DFT results

| crystal | case | method | remark | result |
|---|---|---|---|---|
| surface reaction CHCHCHCHC_ads → CHCHCHC_ads + CH_ads over Ru(0001) | - | harmonic transition-state theory on optB88-vdW//rev-vdW-DF2 | the same calculation in rev-vdW-DF2 missed its lab check on barriers | log10 of the forward rate constant in s⁻¹ at 200 °C 1.6; log10 of the forward rate constant in s⁻¹ at 300 °C 3.6; log10 of the forward rate constant in s⁻¹ at 400 °C 5.1; log10(k_rev/s⁻¹) at 300 °C, per site at unit coverages 1.7 |
| reaction Mo(N(CH3)2)4* → Mo(N(CH3)2)3* + N(CH3)2* on Mo(110) precovered with 24.0 B per nm² | surface cell area 1.75 nm² | harmonic transition-state theory on rev-vdW-DF2 | this method missed its lab check on clean surfaces' barriers; the saddle has no imaginary mode on a rigid slab; the surface itself rearranges; the search may have missed a lower arrangement of the layer; may be too fast, as any rise to the separated fragments isn't counted | log10 of the forward rate constant in s⁻¹ at 200 °C 12.6; log10 of the forward rate constant in s⁻¹ at 300 °C 12.8; log10 of the forward rate constant in s⁻¹ at 400 °C 13.0; log10 of the reactive sticking coefficient at 300 °C 0.0 |
| loss of one H atom from adsorbed TaH(CH3)3Cl to the surface, forming Ta(CH3)3Cl* and H*, on Al-terminated Al3Ta(110) | - | harmonic transition-state theory on rev-vdW-DF2 | this method missed its lab check on barriers | log10 of the forward rate constant in s⁻¹ at 200 °C 7.7; log10 of the forward rate constant in s⁻¹ at 300 °C 8.7; log10 of the forward rate constant in s⁻¹ at 400 °C 9.4; log10(k_rev/s⁻¹) at 300 °C, per site at unit coverages 9.3 |
| reaction Rh(CH2CHCHCH2)(Cp)* → Rh(CH2CHCHCH2)* + (Cp)* on Rh(111) | - | harmonic transition-state theory on r2SCAN+rVV10//rev-vdW-DF2 | the same calculation in rev-vdW-DF2 missed its lab check on barriers; the saddle has no imaginary mode on a rigid slab; the slab's lower magnetic state isn't used | log10 of the forward rate constant in s⁻¹ at 200 °C 12.3; log10 of the forward rate constant in s⁻¹ at 300 °C 12.3; log10 of the forward rate constant in s⁻¹ at 400 °C 12.3; log10(k_rev/s⁻¹) at 300 °C, per site at unit coverages 6.5; log10 of the reactive sticking coefficient at 300 °C 0.0 |
| N(CH3)2* → CH3NCH2* + H* on the Al-terminated θ-CuAl2(001) surface | - | harmonic transition-state theory on RPBE//rev-vdW-DF2 | the barrier may be too low, as DFT didn't follow the whole path | log10 of the forward rate constant in s⁻¹ at 200 °C 5.0; log10 of the forward rate constant in s⁻¹ at 300 °C 6.4; log10 of the forward rate constant in s⁻¹ at 400 °C 7.4; log10(k_rev/s⁻¹) at 300 °C, per site at unit coverages 4.5 |
| conversion of the SiI2OC(CH3)(CHC(CH3)(O)) adsorbate to acetylacetonate and SiI2 adspecies at the Ru/Si-terminated (110) surface of the CsCl-type phase of RuSi | acac: acetylacetonate | harmonic transition-state theory on RPBE//rev-vdW-DF2 | - | log10 of the forward rate constant in s⁻¹ at 200 °C -0.3; log10 of the forward rate constant in s⁻¹ at 300 °C 1.9; log10 of the forward rate constant in s⁻¹ at 400 °C 3.5; log10(k_rev/s⁻¹) at 300 °C, per site at unit coverages 8.7 |
| decomposition of Si3H8* into SiH3SiHSiH3* and H* over Ni/Si-terminated NiSi(010) (lattice constants ordered b < a < c) | - | harmonic transition-state theory on RPBE//rev-vdW-DF2 | an adsorbate has partly split; further bonds break past the saddle | log10 of the forward rate constant in s⁻¹ at 200 °C 11.8; log10 of the forward rate constant in s⁻¹ at 300 °C 12.0; log10 of the forward rate constant in s⁻¹ at 400 °C 12.2 |
| the reaction TiHN* → TiH* + N* on N/Ti-terminated TiN(100) | - | harmonic transition-state theory on RPBE//rev-vdW-DF2 | the saddle has no imaginary mode on a rigid slab | log10 of the forward rate constant in s⁻¹ at 200 °C -22.8; log10 of the forward rate constant in s⁻¹ at 300 °C -16.7; log10 of the forward rate constant in s⁻¹ at 400 °C -12.3; log10(k_rev/s⁻¹) at 300 °C, per site at unit coverages 10.9 |
| reaction N(CH3)2* → CH3NCH2* + H* on Si-terminated tetragonal MoSi2(112) precovered with 1.6 N(CH3)2 per nm² | surface cell area 1.24 nm² | harmonic transition-state theory on rev-vdW-DF2 | this method missed its lab check on clean surfaces' barriers | log10 of the forward rate constant in s⁻¹ at 200 °C 1.7; log10 of the forward rate constant in s⁻¹ at 300 °C 3.7; log10 of the forward rate constant in s⁻¹ at 400 °C 5.0; log10(k_rev/s⁻¹) at 300 °C, per site at unit coverages 6.5 |
| MoO(OH)Cl2* dissociation to Mo(OH)Cl2* and O* on the Mo/N termination of β-Mo2N(001) | - | harmonic transition-state theory on RPBE//rev-vdW-DF2 | the program warned about an electronic state | log10 of the forward rate constant in s⁻¹ at 200 °C -1.0; log10 of the forward rate constant in s⁻¹ at 300 °C 1.6; log10 of the forward rate constant in s⁻¹ at 400 °C 3.4; log10(k_rev/s⁻¹) at 300 °C, per site at unit coverages 10.6 |
| CFO* → CF* + O* on Cu(111) | - | harmonic transition-state theory on RPBE//rev-vdW-DF2 | - | log10 of the forward rate constant in s⁻¹ at 200 °C -13.1; log10 of the forward rate constant in s⁻¹ at 300 °C -8.7; log10 of the forward rate constant in s⁻¹ at 400 °C -5.6; log10(k_rev/s⁻¹) at 300 °C, per site at unit coverages 5.5 |
| reaction TiCl4* + AlCl2* → AlCl3* + TiCl3* on the Al-terminated Al3Ti(110) surface | - | harmonic transition-state theory on r2SCAN+rVV10//rev-vdW-DF2 | the same calculation in rev-vdW-DF2 missed its lab check on barriers; may include the slab's own magnetism | log10 of the forward rate constant in site⁻¹ s⁻¹ at 200 °C and unit coverages 9.1; log10 of the forward rate constant in site⁻¹ s⁻¹ at 300 °C and unit coverages 9.7; log10 of the forward rate constant in site⁻¹ s⁻¹ at 400 °C and unit coverages 10.1; log10(k_rev/s⁻¹) at 300 °C, per site at unit coverages 9.9 |